Computed values

Mg6CdZnSe8 (space group No. 123) / r2SCAN / energy of formation: -1.23 eV per atom
Ba2SnGe (space group Amm2) / MS2 / energy of formation: -0.69 eV per atom
AuGaS2 (space group I-42d) / HSE06 / energy of formation: -0.45 eV per atom
BaGaGe (space group No. 187) / SCAN / energy of formation: -0.60 eV per atom